Calculated properties

According to RPBE + defect scattering theory, interstitial O next to a vacancy of Al in Cu3Al (Pmmn) (with the a axis shorter than b) (remark: not checked against measurements; only metastable, as the same atoms are lower as a pair) has an isotropic average of the dilute-limit defect resistivity per at.% of 14.8 μΩ cm per at.%.